crystal & case & theory & remark & ΔE of reaction with adsorbates at infinite separation [eV] \\
\hline
reaction HI* → H* + I* on Al-terminated θ-CuAl2(001) precovered with 6.8 I per nm² & 1.46 nm² of surface per periodic cell & RPBE//rev-vdW-DF2 & not checked against measurements; the surface itself rearranges & 0.41 \\